Simulation summary

Calculations on Bi₂TlBa₂ (space group No. 71) with linear response in LDA yield a max. Stoner factor of 0.82.
Calculations on NbZr₅Hf₂N₈ (space group No. 71) with linear response in LDA yield a max. Stoner factor of 0.43.
With linear response in LDA, we obtain for Sc₃O₂S₂ (space group No. 166) a max. Stoner factor of 0.43.